Calculated properties

alpha-aluminium oxide, C_O-V_O pair, charge -1, spin 1/2, about C1 symmetry, nucleus: Al with 4 O at 1.82 to 2.04 Å and 1 C at 1.88 Å, 3.63 Å from the atom with the most spin
functional: r²SCAN on HSE06 geometries
aluminum-27 nuclear quadrupole coupling eQV_zz/h: -17.3 MHz
net spin within the atom's Voronoi cell: 0.024 electrons